Computed values

| Crystal | Space group | System | Theory | Remark | Result |
|---|---|---|---|---|---|
| CsPbCl2Br | P4/mmm | -2% uniaxial strain along [100] | PBEsol | - | cell volume per atom 36.7 Å³ per atom |
| MgNd5Mn2Al2 | Cmcm | - | PBE | - | E_f -0.03 eV per atom |
| orthorhombic Hf3 O8 Si1 | Immm, #71 | - | SCAN | - | conduction-band effective mass 0.87 m0 |
| rhombohedral Pb4 S1 Se2 Te1 | R3m, #160 | +0.5% biaxial strain in the (0001) plane | PBE | doubtful | hole conductivity effective mass (directional harmonic mean) 0.141 m0 |
| zinc blende SiGe | - | - | r²SCAN | - | calculated smallest direct gap 2.151 eV |
| trigonal Mo1 S3 Se1 W1 | P3m1, #156 | - | r2SCAN+D3(BJ)-ATM | - | conduction-band effective mass 0.59 m0 |
| Hg4MgSeTe4 | I-4 | +1.5% uniaxial strain along [110], other dimensions held | r2SCANh | - | calculated energy gap 0.44 eV |
| MgScSe2I | I-4m2 | +0.75% shear strain between [001] and [100] | PBEsol | without LO-TO splitting | top zone-centre optical mode 295 cm⁻¹ |